Computed values

formula	symmetry	system	method	remark	mean electron mass [m_e]
monoclinic SnGe$_5$SeTe$_5$	Cm	-	DFT-LDA	doubtful	0.28
AlN	Fm-3m	-	WC	-	0.40
cubic CaSiO$_3$ perovskite	Pm-3m	biaxially strained by -2.25% in the (001) plane	rMGGAC	doubtful: the run may have ended in a false, metastable or unconverged electronic or spin state	0.40
orthorhombic Li$_3$NbS$_2$Se$_2$	Cmm2	(100) in-plane biaxial strain of +1.6%, no out-of-plane cell relaxation	DFT (PBEsol)	-	1.75
rhombohedral KTlI$_2$ (potassium thallium iodide)	R-3m	at 4 gigapascals	r2SCAN meta-GGA	-	0.37
rhombohedral RbKSrCr$_2$O$_8$	R3m	biaxially strained by +4.5% in the (0001) plane	r²SCAN+rVV10	-	3.05
Cl	C2/m	-	HSE06+D3(BJ)	-	0.85
triclinic C$_{46}$H$_{26}$Br$_6$N$_8$O$_{12}$	P-1	at 3 gigapascals	vdW-DF2	doubtful	4.24
Rb2KCu3Sb2	R-3m	-	r2SCAN meta-GGA	-	0.46
triclinic NO$_2$	P-1	at 4.5 gigapascals	DFT-LDA	-	1.94
CaIrO3-type MgGeO$_3$	-	-	DFT-LDA	-	0.30
tetragonal Na$_2$H$_4$InO$_4$Cl	P4/nmm	-	DFT (PBEsol)	-	0.46